## rhombohedral Al4C3 [R-3m], -1% biaxial strain in the (0001) plane
DFT-PBEsol results
static relative permittivity: 16.7